Relaxed structures from a DFT study of an ordered monolayer of the phosphonic acid C10H6F17O3P (R-PO(OH)2 → RPO3H* + H*, R = 1H,1H,2H,2H-perfluorodecyl, H* on a surface anion) on bare α-Al2O3(1-102)

They can include metastable forms, forms that only their symmetry keeps from distorting, and reference structures, such as a clean host or a free molecule. Many lattices were held, and may come from another functional. Learned potentials proposed many of the starting structures, and made any amorphous part.

A slab (48 Al, 30 C, 51 F, 18 H, 81 O and 3 P atoms), relaxed in rev-vdW-DF2 with the first 40 atoms held:
231
Lattice="-3.5108 13.5266 0 -6.6137 -2.2544 0 0 0 42" pbc="T T F"
O -4.201 0.615 1
O -2.243 2.468 1
O -6.427 4.723 1
O -1.772 5.124 1
O -5.957 7.378 1
O -3.998 9.232 1
O -8.183 11.486 1
O -3.528 11.887 1
Al -5.548 -0.554 1.405
Al -2.478 0.701 1.405
Al -6.663 2.955 1.405
Al -3.119 3.955 1.405
Al -7.303 6.209 1.405
Al -4.233 7.464 1.405
Al -8.418 9.718 1.405
Al -4.874 10.718 1.405
O -0.571 0.906 1.92
O -6.425 1.151 1.92
O -4.756 3.16 1.92
O -3.996 5.66 1.92
O -2.327 7.669 1.92
O -8.181 7.914 1.92
O -6.511 9.924 1.92
O -5.752 12.423 1.92
Al -4.635 1.457 2.686
Al -1.3 2.569 2.686
Al -5.485 4.824 2.686
Al -2.206 5.966 2.686
Al -6.391 8.221 2.686
Al -3.056 9.333 2.686
Al -7.24 11.587 2.686
Al -3.962 12.73 2.686
O -4.839 -0.501 3.135
O -2.823 1.323 3.135
O -7.008 3.577 3.135
O -2.41 4.008 3.135
O -6.594 6.263 3.135
O -4.579 8.086 3.135
O -8.763 10.34 3.135
O -4.165 10.772 3.135
O -5.309 1.718 4.431
O -0.715 2.157 4.431
O -4.898 4.401 4.433
O -2.876 6.219 4.426
O -7.067 8.484 4.427
O -2.458 8.91 4.422
O -6.652 11.175 4.427
O -4.636 13.001 4.432
Al -5.516 -0.19 4.818
Al -2.206 0.938 4.825
Al -6.384 3.176 4.82
Al -3.084 4.31 4.818
Al -7.261 6.546 4.818
Al -3.954 7.671 4.811
Al -8.146 9.957 4.815
Al -4.84 11.079 4.817
O -2.959 2.605 5.55
O -5.457 6.842 5.534
O -4.705 9.358 5.511
O -3.027 11.375 5.53
O -8.889 11.63 5.544
O -3.702 0.102 5.557
O -1.269 4.605 5.56
O -7.137 4.844 5.553
Al -6.206 8.527 6.204
Al -2.898 9.659 6.207
Al -4.442 1.764 6.278
Al -1.158 2.898 6.279
Al -5.339 5.139 6.273
Al -2.002 6.256 6.28
Al -7.091 11.928 6.266
Al -3.779 13.059 6.25
O -5.95 0.54 6.618
O -1.356 0.985 6.631
O -5.525 3.221 6.634
O -3.517 5.049 6.622
O -7.701 7.303 6.616
O -3.089 7.722 6.594
O -7.279 9.992 6.602
O -5.275 11.816 6.614
O -5.592 8.118 7.883
O -3.598 9.924 7.886
O -9.78 10.404 7.94
O -4.252 -1.361 8.01
O -3.874 1.341 8.003
O -1.826 3.173 7.982
O -8.038 3.607 8.028
O -6.025 5.384 7.987
Al -5.355 0.125 8.329
Al -2.929 4.617 8.341
Al -7.083 6.846 8.34
Al -3.787 7.981 8.291
Al -7.984 10.267 8.293
Al -4.654 11.404 8.328
Al -2.052 1.282 8.381
Al -6.204 3.489 8.369
O -6.811 -0.735 9.132
O -1.915 -0.455 9.066
O -6.099 1.793 9.122
O -8.618 6.095 9.079
O -3.657 6.307 9.07
O -7.854 8.598 9.114
O -6.179 10.543 9.113
O -4.424 3.831 9.16
Al -5.975 8.755 9.6
Al -2.846 9.987 9.614
Al -1.903 6.646 9.828
Al -6.849 12.189 9.84
Al -3.665 13.279 9.822
Al -4.26 2.105 9.879
Al -0.971 3.112 9.92
Al -5.2 5.535 9.901
O -6.226 7.009 10.031
O -3.74 11.444 10.008
O -4.465 0.131 10.119
O -2.468 2.022 10.136
O -4.244 8.835 10.085
O -6.695 4.333 10.205
O -2.036 4.676 10.151
O -8.401 11.055 10.189
H -5.133 0.008 10.84
H -2.687 4.533 10.877
H -8.299 10.469 10.967
H -6.692 3.916 11.171
O -2.409 7.028 11.53
O -0.533 0.033 11.578
O -6.787 0.817 11.566
O -4.752 2.336 11.607
O -4.419 5.478 11.579
H -4.429 8.429 11.602
O -6.227 12.148 11.564
H -2.61 1.497 11.924
P -1.785 -0.417 12.33
P -3.669 6.621 12.305
P -6.072 1.978 12.351
O -6.919 3.217 12.533
O -4.531 7.925 12.502
O -2.562 0.9 12.736
F -8.973 8.983 12.826
H -5.199 0.216 13.647
H -4.956 11.206 13.643
H -2.839 5.005 13.787
C -5.638 1.191 13.914
C -3.267 6.01 13.939
C -4.862 12.28 13.86
H -9.634 11.247 14.027
H -7.949 4.73 14.11
F -7.033 10.237 14.064
H -3.77 2.269 14.154
C -9.148 9.175 14.201
C -3.473 12.59 14.449
H -6.577 1 14.462
H -4.216 5.9 14.491
F -7.091 8.065 14.52
H -5.648 12.517 14.588
C -2.271 6.905 14.687
F -3.076 10.254 14.678
C -4.651 1.999 14.756
H -2.681 7.912 14.85
C -7.695 9.259 14.769
H -5.109 2.921 15.142
H -3.555 12.736 15.536
F -3.864 -0.114 15.554
F -1.84 1.589 15.808
C -4.181 1.182 15.941
F -1.439 5.018 15.867
C -1.953 6.293 16.033
F -6.294 4.664 16.293
C -7.586 9.618 16.291
F -5.414 10.583 16.445
F -8.014 10.91 16.435
F -5.542 8.366 16.541
C -2.923 1.761 16.648
F -3.122 3.098 16.827
F -7.836 6.161 16.832
F -3.103 6.179 16.8
F -5.182 1.065 16.884
C -7.528 4.829 16.881
C -6.147 9.525 16.919
F -8.43 8.805 16.994
F -2.702 -0.236 17.945
F -0.244 0.595 17.943
C -2.577 1.122 18.032
F -0.818 2.728 18.189
C -7.455 4.404 18.396
F -3.776 9.261 18.355
C -1.129 1.454 18.543
F -7.745 3.078 18.512
C -6.15 9.581 18.487
F -5.21 3.67 18.611
F -5.577 5.86 18.646
F -3.471 1.59 18.948
F -6.589 8.374 18.949
F -7.01 10.552 18.902
C -6.054 4.648 19.051
F -8.393 5.117 19.089
C -4.735 9.877 19.105
F -4.515 11.224 19.067
F -5.352 -0.161 19.903
C -0.992 1.326 20.099
F -9.192 11.223 20.374
F -1.664 0.21 20.503
C -6.129 -1.035 20.605
C -6.079 4.62 20.622
F -3.724 5.051 20.554
F -8.932 7.876 20.65
F -4.368 8.039 20.571
C -4.601 9.379 20.585
F -1.56 2.428 20.672
F -6.927 3.632 21.035
F -4.403 3.014 21.138
F -6.546 5.821 21.072
C -4.667 4.348 21.251
F -5.769 9.624 21.254
C -3.449 10.065 21.392
F -3.81 11.313 21.758
F -3.589 -0.901 22.02
C -5.976 -0.716 22.133
F -5.997 0.636 22.302
F -3.2 9.345 22.507
C -4.656 -1.255 22.773
F -0.406 0.987 22.822
F -2.177 4.43 22.817
C -4.555 4.74 22.762
F -4.474 6.096 22.869
F -8.195 10.927 22.891
F -5.672 4.306 23.421
C -3.31 4.136 23.493
F -3.414 2.796 23.618
F -4.516 -0.719 24.006
F -3.231 4.675 24.731

A slab (48 Al, 30 C, 51 F, 18 H, 81 O and 3 P atoms), relaxed in rev-vdW-DF2 with the first 40 atoms held:
231
Lattice="9.0429 6.7633 0 -8.3691 4.5089 0 0 0 42" pbc="T T F"
O -2.243 2.468 1
O 2.412 2.869 1
O -6.427 4.723 1
O 4.371 4.723 1
O -1.772 5.123 1
O 0.186 6.977 1
O 4.842 7.378 1
O 0.657 9.632 1
Al 1.066 1.7 1.405
Al -3.119 3.955 1.405
Al -0.049 5.21 1.405
Al 3.495 6.209 1.405
Al -4.233 7.464 1.405
Al 6.565 7.464 1.405
Al -0.689 8.464 1.405
Al 2.38 9.718 1.405
O -0.571 0.906 1.92
O -4.756 3.16 1.92
O 0.188 3.405 1.92
O 1.858 5.415 1.92
O -3.996 5.66 1.92
O 6.802 5.66 1.92
O -2.327 7.669 1.92
O 2.618 7.914 1.92
Al -1.3 2.569 2.686
Al 1.979 3.712 2.686
Al -5.485 4.824 2.686
Al 5.314 4.824 2.686
Al -2.206 5.966 2.686
Al 1.129 7.078 2.686
Al 4.408 8.221 2.686
Al 0.223 10.475 2.686
O 1.775 1.754 3.135
O 3.791 3.577 3.135
O -2.41 4.008 3.135
O -0.394 5.831 3.135
O 4.204 6.263 3.135
O 6.22 8.086 3.135
O 0.02 8.517 3.135
O 2.035 10.34 3.135
O -0.706 2.154 4.427
O 1.305 3.968 4.434
O -4.898 4.405 4.431
O -2.884 6.226 4.432
O 7.921 6.229 4.425
O 1.718 6.659 4.427
O 3.734 8.488 4.428
O -2.466 8.913 4.431
Al 1.107 2.057 4.82
Al -3.085 4.312 4.815
Al 0.23 5.432 4.823
Al 3.526 6.553 4.816
Al -3.965 7.684 4.823
Al 6.843 7.688 4.811
Al -0.651 8.817 4.819
Al 2.653 9.95 4.814
O -2.949 2.604 5.538
O -1.276 4.603 5.545
O 3.654 4.845 5.541
O 5.342 6.855 5.527
O -0.527 7.107 5.532
O 1.159 9.115 5.531
O 2.911 2.342 5.562
O -7.131 4.859 5.553
Al -1.143 2.903 6.249
Al 5.471 5.143 6.237
Al 4.592 8.526 6.22
Al 0.415 10.772 6.249
Al 2.166 4.016 6.282
Al -5.342 5.149 6.276
Al -2.009 6.278 6.26
Al 1.27 7.407 6.254
O -1.333 0.972 6.589
O 0.667 2.786 6.635
O -5.531 3.229 6.627
O -3.526 5.038 6.62
O 1.079 5.474 6.621
O 3.094 7.314 6.606
O -3.103 7.729 6.623
O -1.088 9.569 6.626
O 4.75 5.424 7.913
O 0.613 7.692 7.927
O 5.22 8.128 7.905
O -1.812 3.131 7.994
O 2.752 3.567 7.996
O -5.997 5.397 8.043
O -1.429 5.829 7.964
O 0.994 10.416 7.955
Al -1.99 1.237 8.272
Al -6.275 3.494 8.318
Al -2.881 4.618 8.307
Al 3.628 6.852 8.325
Al 1.28 2.381 8.365
Al 4.559 3.481 8.351
Al 0.4 5.783 8.375
Al -0.434 9.138 8.37
O -0.225 1.527 9.14
O 0.549 4.028 9.143
O 2.189 6.052 9.071
O -3.617 6.293 9.091
O 7.093 6.348 9.121
O -1.991 8.357 9.102
O 2.94 8.589 9.115
O -4.39 3.768 9.158
Al 5.512 5.496 9.626
Al 4.745 8.72 9.59
Al -5.092 5.446 9.83
Al -1.797 6.633 9.816
Al -0.908 3.169 9.883
Al 2.336 4.391 9.9
Al 1.351 7.727 9.896
Al 0.455 11.043 9.946
O -0.05 6.53 10.041
O 4.166 4.303 10.111
O -2.019 4.629 10.087
O 4.602 6.971 10.056
O 0.397 9.242 10.075
O -2.552 2.039 10.177
O 2.224 2.434 10.187
O -6.663 4.295 10.195
H -2.298 1.352 10.845
H -2.681 4.506 10.807
H -6.521 3.766 11.008
H 1.838 2.17 11.142
H 4.096 3.766 11.502
O -4.291 5.294 11.515
O -0.776 0.417 11.593
O -0.551 2.94 11.643
O 1.925 4.898 11.606
O -2.214 6.754 11.622
O 2 7.471 11.583
P -0.1 1.626 12.35
H -0.514 6.347 12.284
P -3.566 6.423 12.309
O 1.408 1.521 12.4
O 4.009 3.242 12.422
P 1.679 6.192 12.376
O 0.2 6.209 12.965
H 3.72 6.278 13.572
H -2.828 4.788 13.824
C 2.661 6.301 13.879
H 2.373 8.467 13.914
C -0.749 1.681 14.032
H -1.829 1.904 14.008
C -3.28 5.785 13.956
H -1.815 7.415 14.22
H -0.01 3.723 14.291
H -4.267 5.618 14.421
H -0.618 0.686 14.487
H 2.476 5.42 14.512
C 2.307 7.611 14.604
C 0.038 2.749 14.808
C -2.364 6.672 14.821
H 1.1 2.462 14.869
H 1.273 7.566 14.98
H -1.609 6.05 15.318
F 4.27 3.716 15.355
F 4.518 8.131 15.363
F 2.64 10.197 15.74
C 3.214 7.891 15.783
C -3.126 7.408 15.899
F -1.802 9.37 16.014
C -0.498 2.935 16.211
F -1.793 3.436 16.161
F 0.418 5.108 16.326
F 3.253 6.803 16.618
C 2.75 9.134 16.609
F -3.777 6.51 16.72
C -2.188 8.294 16.777
F -0.555 1.734 16.879
C 0.359 3.935 17.049
F 1.628 3.432 17.147
F -1.064 7.566 17.073
F 1.503 8.859 17.104
F -4.3 3.485 17.278
C 3.676 9.57 17.797
F 4.287 4.705 17.906
F 6.181 6.565 18.033
C 5.563 4.278 18.128
F -6.839 4.65 18.206
F -1.35 4.919 18.394
F 4.129 8.458 18.441
C -0.151 4.265 18.492
F 1.289 6.182 18.567
C 6.368 5.451 18.795
F -0.671 9.639 18.795
C -6.075 3.724 18.859
F -2.846 7.72 18.974
F -4.544 5.535 19.098
F -0.339 3.091 19.158
C 0.832 5.154 19.338
F 2.157 9.71 19.635
F 1.891 4.382 19.718
C -5.057 4.479 19.789
F -2.229 1.237 20.107
F -4.043 3.625 20.114
F -0.612 6.821 20.247
C 5.946 5.763 20.273
F 4.618 6.087 20.278
C 0.167 5.765 20.624
F 1.49 1.12 20.812
C 6.748 6.93 20.948
F 6.134 4.646 21.032
F 2.19 6.961 21.034
C -5.69 5.028 21.114
F 3.514 2.756 21.191
F -0.619 4.817 21.211
F 8.019 6.489 21.191
C 1.202 6.28 21.682
F -3.486 5.644 21.844
C -4.783 6.076 21.85
F -5.923 3.982 21.961
F 5.062 8.239 22.014
F 0.428 8.477 22.192
F 1.75 5.206 22.324
C 6.116 7.423 22.298
F -1.302 2.417 22.486
C 0.576 7.243 22.75
F 5.664 6.358 23.026
F -0.651 6.777 23.129
C -1.933 1.459 23.204
C -5.185 6.342 23.338
F 1.859 2.097 23.43
F 2.717 7.717 23.719
F -1.012 0.639 23.753
F 3.873 2.905 23.789
C 1.438 7.415 24.043
F -4.891 5.282 24.12
F -2.631 2.051 24.199
F 1.425 6.292 24.792
F 0.924 8.427 24.778

A slab (48 Al, 30 C, 51 F, 18 H, 81 O and 3 P atoms), relaxed in rev-vdW-DF2 with the first 40 atoms held:
231
Lattice="8.3691 -4.5089 0 4.8583 9.0178 0 0 0 42" pbc="T T F"
O 6.126 -2.041 1
O 1.942 0.214 1
O 6.597 0.615 1
O 8.556 2.468 1
O 2.412 2.869 1
O 4.371 4.723 1
O 9.026 5.123 1
O 4.842 7.378 1
Al 5.25 -0.554 1.405
Al 8.32 0.701 1.405
Al 1.066 1.7 1.405
Al 4.136 2.955 1.405
Al 7.68 3.955 1.405
Al 10.75 5.209 1.405
Al 3.495 6.209 1.405
Al 6.565 7.464 1.405
O 7.798 -3.603 1.92
O 3.613 -1.349 1.92
O 8.557 -1.103 1.92
O 10.227 0.906 1.92
O 4.373 1.151 1.92
O 6.042 3.16 1.92
O 10.987 3.405 1.92
O 6.802 5.66 1.92
Al 7.069 -1.94 2.686
Al 10.348 -0.797 2.686
Al 2.884 0.315 2.686
Al 6.163 1.457 2.686
Al 9.498 2.569 2.686
Al 12.777 3.712 2.686
Al 5.314 4.824 2.686
Al 8.592 5.966 2.686
O 5.96 -0.501 3.135
O 7.975 1.322 3.135
O 1.775 1.754 3.135
O 3.791 3.577 3.135
O 8.389 4.008 3.135
O 10.404 5.831 3.135
O 4.204 6.263 3.135
O 6.22 8.086 3.135
O 7.661 -2.358 4.43
O 9.672 -0.535 4.432
O 3.475 -0.103 4.426
O 5.49 1.719 4.428
O 10.085 2.153 4.43
O 12.101 3.974 4.432
O 5.903 4.404 4.428
O 7.92 6.221 4.428
Al 5.284 -0.2 4.819
Al 8.595 0.93 4.816
Al 11.896 2.048 4.817
Al 1.106 2.053 4.819
Al 4.409 3.176 4.816
Al 7.715 4.306 4.818
Al 11.021 5.435 4.819
Al 6.845 7.685 4.813
O 5.414 -1.913 5.536
O 7.096 0.098 5.539
O 1.236 0.344 5.537
O 2.91 2.345 5.54
O 3.658 4.851 5.54
O 5.342 6.852 5.534
O 7.845 2.604 5.554
O 9.526 4.598 5.551
Al 7.227 -1.614 6.237
Al 5.467 5.147 6.246
Al 4.595 8.528 6.237
Al 10.531 -0.494 6.256
Al 3.029 0.647 6.258
Al 6.354 1.761 6.262
Al 9.643 2.9 6.275
Al 8.787 6.259 6.255
O 7.016 -3.538 6.622
O 9.037 -1.718 6.631
O 2.86 -1.291 6.597
O 4.843 0.553 6.622
O 9.442 0.974 6.612
O 11.466 2.783 6.621
O 5.268 3.221 6.607
O 7.277 5.052 6.626
O 6.523 -1.31 7.911
O 2.754 3.612 7.944
O 5.245 8.106 7.906
O 2.362 0.874 7.989
O 6.929 1.37 7.985
O 8.97 3.161 8.016
O 4.795 5.385 7.968
O 9.343 5.843 7.978
Al 6.279 -3.258 8.338
Al 2.221 -1.029 8.299
Al 8.747 1.247 8.313
Al 4.562 3.502 8.304
Al 3.689 6.8 8.329
Al 5.427 0.155 8.355
Al 1.323 2.36 8.368
Al 7.883 4.643 8.361
O 11.326 4.051 9.05
O 8.163 -2.984 9.105
O 3.945 -0.683 9.127
O 8.846 -0.448 9.129
O 10.547 1.505 9.088
O 4.701 1.816 9.134
O 6.393 3.822 9.122
O 7.174 6.325 9.161
Al 7.283 -1.315 9.622
Al 4.737 8.743 9.577
Al 9.897 3.185 9.838
Al 5.622 5.517 9.834
Al 10.597 -0.243 9.896
Al 3.17 1.008 9.908
Al 6.444 2.072 9.882
Al 9.017 6.605 9.921
O 5.949 -2.47 10.046
O 4.577 6.971 10.024
O 8.311 2.034 10.147
O 2.138 2.453 10.082
O 4.089 4.258 10.111
O 1.624 -0.231 10.178
O 6.408 0.193 10.155
O 8.844 4.687 10.181
H 8.537 1.372 10.843
H 4.375 3.606 10.802
H 1.849 -0.908 10.856
H 8.467 4.47 11.149
H 6.055 -0.165 11.533
O 5.93 2.714 11.537
O 10.513 2.933 11.545
O 3.64 -1.841 11.6
O 10.131 0.422 11.579
O 3.656 0.694 11.638
O 5.962 5.262 11.63
P 4.15 -0.582 12.347
P 6.482 3.947 12.329
H 4.502 5.851 12.263
P 10.638 1.657 12.38
O 7.986 3.99 12.448
O 5.707 -0.516 12.476
O 3.735 5.964 12.908
H 8.526 -0.048 13.609
H 8.868 2.479 13.699
H 4.604 3.86 13.772
H 2.487 -1.095 13.945
H 2.879 1.437 13.885
C 9.687 1.773 13.909
C 5.692 3.862 13.937
C 3.485 -0.634 14.019
H 6.055 5.981 14.321
C 9.157 0.414 14.387
H 5.966 2.892 14.377
H 4.122 -1.303 14.62
H 9.972 -0.291 14.609
C 3.38 0.775 14.61
H 10.354 2.242 14.651
H 4.376 1.201 14.804
C 6.121 5.016 14.845
H 7.17 4.88 15.149
F 7.219 1.375 15.41
C 8.257 0.475 15.613
F 7.672 -0.761 15.783
F 1.495 -0.01 15.868
C 2.549 0.878 15.885
F 2.001 2.147 15.939
F 4.465 6.291 16.023
C 5.226 5.137 16.085
F 4.339 4.086 16.159
F 9.195 2.232 16.91
F 10.181 0.247 16.986
C 8.969 0.878 16.951
F 3.918 -0.584 17.167
C 3.368 0.675 17.199
F 4.387 1.586 17.168
F 6.927 6.218 17.301
C 6.045 5.174 17.408
F 6.765 4.005 17.483
F 6.925 1.005 18.177
C 8.198 0.516 18.27
F 8.145 -0.843 18.359
C 2.576 0.839 18.541
F 1.599 -0.114 18.572
F 1.996 2.076 18.556
C 5.225 5.324 18.728
F 4.609 6.545 18.722
F 4.277 4.344 18.757
F 8.786 2.448 19.532
F 10.157 0.701 19.628
C 8.848 1.087 19.586
F 4.534 1.512 19.737
C 3.435 0.716 19.849
F 7.235 5.905 19.912
F 3.84 -0.581 19.99
C 6.075 5.201 20.045
F 6.383 3.885 20.234
F 8.066 -0.745 20.928
C 8.163 0.615 20.92
F 6.91 1.15 20.958
F 1.375 0.717 21.098
C 2.659 1.173 21.143
F 2.638 2.537 21.153
F 4.004 5.339 21.223
C 5.305 5.735 21.308
F 5.353 7.097 21.304
F 9.346 2.332 22.126
C 8.923 1.039 22.233
F 10.009 0.231 22.385
F 4.67 0.865 22.39
C 3.322 0.672 22.477
F 3.078 -0.664 22.613
F 7.24 5.353 22.647
C 5.881 5.205 22.664
F 5.575 3.88 22.765
F 7.361 -0.266 23.502
C 8.046 0.916 23.528
F 7.157 1.947 23.56
F 3.231 2.705 23.722
F 1.446 1.38 23.777
C 2.812 1.409 23.76
F 3.946 5.887 23.885
C 5.311 5.919 23.934
F 5.719 7.217 23.951
C 8.845 0.963 24.873
F 9.631 2.062 24.92
F 9.61 -0.136 25.034
C 3.321 0.819 25.118
F 4.673 0.787 25.146
F 2.85 -0.427 25.331
C 5.744 5.278 25.296
F 7.09 5.183 25.377
F 5.208 4.05 25.455
F 7.959 1.019 25.895
F 2.884 1.62 26.117
F 5.304 6.073 26.299

A slab (36 Al, 20 C, 34 F, 12 H, 60 O and 2 P atoms), relaxed in rev-vdW-DF2 with the first 30 atoms held:
164
Lattice="-5.94 9.0178 0 -6.6137 -2.2544 0 0 0 42" pbc="T T F"
O -4.201 0.615 1
O -2.243 2.468 1
O -8.386 2.869 1
O -6.427 4.723 1
O -10.612 6.977 1
O -5.957 7.378 1
Al -5.548 -0.554 1.405
Al -2.478 0.701 1.405
Al -6.662 2.955 1.405
Al -3.119 3.955 1.405
Al -10.847 5.209 1.405
Al -7.303 6.209 1.405
O -7.185 -1.349 1.92
O -6.425 1.151 1.92
O -4.756 3.16 1.92
O -8.941 5.415 1.92
O -3.996 5.66 1.92
O -8.181 7.914 1.92
Al -7.914 0.315 2.686
Al -4.635 1.457 2.686
Al -8.82 3.712 2.686
Al -5.485 4.824 2.686
Al -9.669 7.078 2.686
Al -6.391 8.221 2.686
O -4.839 -0.501 3.135
O -2.823 1.323 3.135
O -9.023 1.754 3.135
O -7.008 3.577 3.135
O -11.192 5.831 3.135
O -6.594 6.263 3.135
O -7.328 -0.106 4.434
O -5.307 1.717 4.428
O -9.496 3.977 4.431
O -4.889 4.405 4.427
O -9.085 6.662 4.429
O -7.066 8.485 4.426
Al -5.514 -0.191 4.817
Al -2.202 0.925 4.819
Al -6.387 3.169 4.817
Al -3.075 4.296 4.822
Al -10.576 5.445 4.819
Al -7.272 6.569 4.813
O -7.886 2.336 5.54
O -7.138 4.854 5.525
O -5.458 6.867 5.535
O -11.327 7.114 5.539
O -3.7 0.101 5.552
O -2.95 2.592 5.56
Al -8.648 4.031 6.221
Al -5.325 5.156 6.223
Al -7.766 0.632 6.276
Al -4.431 1.753 6.287
Al -9.532 7.407 6.26
Al -6.192 8.529 6.261
O -5.943 0.54 6.62
O -1.337 0.963 6.633
O -5.522 3.221 6.608
O -3.514 5.044 6.617
O -9.723 5.487 6.633
O -7.712 7.315 6.599
O -8.03 3.6 7.894
O -6.017 5.462 7.904
O -4.244 -1.336 7.952
O -8.439 0.868 8.001
O -3.839 1.338 8.032
O -5.637 8.106 7.997
Al -5.341 0.087 8.33
Al -9.489 2.343 8.341
Al -6.234 3.466 8.305
Al -7.126 6.931 8.296
Al -2.004 1.214 8.37
Al -10.428 5.806 8.387
O -6.073 1.778 9.059
O -4.403 3.814 9.058
O -10.284 4.063 9.124
O -8.55 6.034 9.134
O -6.846 -0.7 9.159
O -1.903 -0.482 9.157
Al -8.386 4.241 9.637
Al -5.225 5.405 9.594
Al -4.346 2.129 9.828
Al -7.605 1.015 9.883
Al -5.967 8.859 9.929
O -6.641 4.317 10.038
Al -9.326 7.601 9.965
O -8.632 2.485 10.058
O -10.805 6.544 10.095
O -4.445 0.153 10.168
O -2.515 2.068 10.211
O -6.14 6.887 10.178
H -5.15 -0.037 10.836
H -6.85 6.715 10.845
H -2.474 1.636 11.132
O -6.795 0.825 11.527
O -4.93 2.568 11.512
O -0.562 0.084 11.639
O -8.484 7.501 11.613
P -1.833 -0.348 12.397
P -5.934 1.791 12.374
H -7.647 3.394 12.492
O -2.749 0.856 12.59
H -4.145 0.881 13.203
C -7.068 2.861 13.264
O -5.154 0.964 13.448
H -8.412 1.159 13.618
F -10.015 3.158 13.663
H -6.502 7.155 13.688
H -6.491 3.596 13.847
C -7.223 7.944 13.959
C -7.984 2.016 14.167
H -9.205 7.032 14.213
H -6.647 8.713 14.502
C -9.141 2.841 14.691
C -8.344 7.346 14.828
H -7.414 1.617 15.02
F -8.691 4.046 15.204
F -3.2 0.521 15.35
F -3.865 3.222 15.305
H -7.983 6.451 15.355
F -5.364 5.564 15.506
F -5.172 -1.365 15.752
C -3.326 4.372 15.823
C -2.891 -0.705 15.89
C -4.484 5.179 16.489
C -4.14 -1.241 16.652
F -1.898 -0.47 16.824
F -9.033 1.786 16.795
F -6.23 3.607 16.973
F -10.571 4.041 17.062
F -9.767 6.531 17.124
F -6.988 -0.269 17.53
F -4.652 0.935 17.489
C -5.307 4.406 17.593
F -6.591 6.401 17.817
C -4.628 -0.378 17.859
F -4.477 3.624 18.332
C -6.052 -0.757 18.398
F -12.105 6.903 18.454
F -8.273 4.543 18.614
C -6.047 5.395 18.563
F -3.735 -0.539 18.878
C -7.189 4.753 19.417
F -5.123 5.917 19.423
F -8.443 0.858 19.472
C -6.324 -0.17 19.834
F -1.786 0.929 19.899
F -5.823 1.097 19.886
F -6.765 3.551 19.899
C -7.843 -0.12 20.214
F -7.62 6.963 20.264
F -9.995 5.686 20.352
C -7.612 5.65 20.636
F -5.667 -0.941 20.748
C -9.025 5.319 21.213
F -3.61 3.607 21.411
F -9.132 3.994 21.465
F -6.703 5.48 21.638
C -8.131 0.175 21.723
F -3.706 1.451 21.831
F -7.488 1.327 22.076
C -3.032 2.593 22.089
F -9.195 5.998 22.369
F -1.044 1.402 22.486
F -3.119 2.857 23.413
